DFT results

Formula  Space group  Method  Result  expt.
indium niobium molybdenum oxide (In4Nb7Mo5O24)  Amm2, No. 38  r2SCAN  shear modulus 38 GPa; Young's modulus 99 GPa  -
rock-salt barium monoxide  -  r2SCAN+rVV10  density 6.06 g/cm³; energy above competing phases -513 meV/atom; cohesive energy 5.37 eV/atom  density 5.992 g/cm³, cohesive energy 5.09 eV per atom (298.15 K, enthalpy of atomisation at 298 K)